Co-Pd compound Co3Pd5 [P4/mmm]
functional: LDA
K0: 232 GPa

C10H10F6ClN2P [C2/m]
functional: PET-MAD-S 1.6+D3(BJ) (machine-learned potential)
frequency of the lowest Γ-point optical mode (negative values denote imaginary frequencies): 11.18 cm^-1

Mn-Au-In compound MnAu2In [Pmmm]
functional: HISS
calculated band gap Eg: 0.00 eV

Sb3Al2N3P2 [Cm]
functional: PBEsol
atomic volume: 19.2 Å3/atom

BaLaAgSe3 [P21/m]
functional: vdW-DF2
E_onset (α = 10 μm⁻¹): 2.511 eV
reflectance (589 nm): 27.16 %
index of refraction at 589 nm: 3.161
imaginary refractive index (589 nm): 0.210
index of refraction at 193 nm: 1.663
imaginary refractive index (193 nm): 2.013

Sc6AsN5 [P31m], +0.5% (0001) biaxial strain
functional: PBEsol
atomic volume: 15.4 Å3/atom

In3GaP4 (indium gallium phosphide) [I-42m], lattice fixed to that of In3GaAs4
functional: PBEsol
K0: 40 GPa

RbLiZnS2 [I-4m2]
functional: r²SCAN
atomic volume: 21.6 Å3/atom